Calculated properties

Within r2SCAN, Cu2BaAs2 (I4/mmm) is found to have an Ep,mid/Ep,max of the three principal plasma energies of 1. Within HSE06, CuMgLaP2 (P3m1) is found to have a theoretical lowest direct bandgap of 1.83 eV.